## La₂N₄ThY (P2/m, #10), temperature: 1500, phases: crystal
r2SCAN results
volume of the crystal at 1500 K, by ab initio dynamics: 18.04 Å³ per atom